Computed values

Hf2(CN2)N2 (space group P-3m1) (at 300 K) was studied in DFT-r2SCAN, where its 50% thermal conductivity accumulation frequency equals 76 cm^-1 and its 90% thermal conductivity accumulation frequency equals 518 cm^-1.
Electrons in ZrNiGe (space group Pnma) was studied in HSE06 + spin-orbit coupling, where its 600 K Seebeck coefficient when doped to 1e+18 carriers per cubic centimeter equals -30 μV K⁻¹, its 600 K Seebeck coefficient when doped to 1e+19 carriers per cubic centimeter equals -30 μV K⁻¹, its 600 K Seebeck coefficient when doped to 1e+20 carriers per cubic centimeter equals -37 μV K⁻¹ and its 600 K Seebeck coefficient when doped to 1e+21 carriers per cubic centimeter equals -72 μV K⁻¹.
CuAu-I In₀.₅Al₀.₅As was studied in r2SCAN+rVV10 (remark: without LO-TO splitting), where its maximum zone-center phonon frequency (no LO-TO splitting) equals 354 cm^-1.
Within r2SCAN + spin-orbit coupling, CB electrons in SnPbTe₂ (space group R3m) (remark: The undoped crystal's own electrons and holes change the coefficient by 10 μV/K or more up to 10¹⁹ per cm³ at 300 K, up to 10²⁰ at 600 K and up to 10²⁰ at 900 K, and the second set's often at heavier doping and lower temperature too. Those values hang on the gap, and on giving electrons and holes the same relaxation time. r2SCAN usually makes a gap too narrow. HSE06 gives these bands a gap of 0.16 eV) is found to have a maximum power factor per unit relaxation time (PF/τ) at 300 K of 14 ×10¹⁰ W/(m K² s), a maximum power factor per unit relaxation time (PF/τ) at 600 K of 38 ×10¹⁰ W/(m K² s) and a maximum power factor per unit relaxation time (PF/τ) at 900 K of 63 ×10¹⁰ W/(m K² s).
Electrons in Ba6ZrO8 (space group Fm-3m) was studied in r2SCAN + spin-orbit coupling, where its maximum power factor per unit relaxation time (PF/τ) at 300 K equals 11 ×10¹⁰ W/(m K² s), its maximum power factor per unit relaxation time (PF/τ) at 600 K equals 37 ×10¹⁰ W/(m K² s) and its maximum power factor per unit relaxation time (PF/τ) at 900 K equals 66 ×10¹⁰ W/(m K² s).
ordered CaTe₀.₅Se₀.₂₅S₀.₂₅ (space group P2/m) (for T = 600 K) was studied in r2SCAN+rVV10, where its 3rd-order/2nd-order force ratio in percent for thermal displacements with classical statistics equals 26, its four-phonon percentage of the total scattering rate of heat-carrying phonons equals 13 and its percentage of lattice thermal conductivity from wave-like tunnelling equals 7.
6-MnP₄ (space group P-1) was studied in r2SCAN + spin-orbit coupling (remark: The undoped crystal's own electrons and holes change the coefficient by 10 μV/K or more up to 10¹⁸ per cm³ at 600 K and up to 10¹⁹ at 900 K, and the second set's often at heavier doping and lower temperature too. Those values hang on the gap, and on giving electrons and holes the same relaxation time. r2SCAN usually makes a gap too narrow. HSE06 gives these bands a gap of 1.61 eV), where its undoped conductivity σ divided by scattering time τ at 600 K equals 0.0092 ×10¹⁸ per Ω m s and its undoped conductivity σ divided by scattering time τ at 900 K equals 0.14 ×10¹⁸ per Ω m s.
Within DFT-r2SCAN, TiAlN₂ (space group P4/mmm) is found to have a pressure coefficient dω/dp of the highest optical phonon of 3.8 cm-1/GPa, a mode gamma of the highest-energy phonon of 1.72, a minimum mode Grüneisen parameter for frequencies at or above 50 cm-1 of 1.67 and an incompressibility of 277 GPa.